Computed values

Q: What does DFT (PBEsol) give for InRu4Sc5 (P4/mmm) (remark: without LO-TO splitting)?
A: The ω_max(Γ) is 316 cm-1.

Task: estimate the SevenNet-l3i5 (machine-learned potential) result for LuGa2Al2 (I4/mmm) (remark: without LO-TO splitting).
Answer: ω_max(Γ) 261 cm-1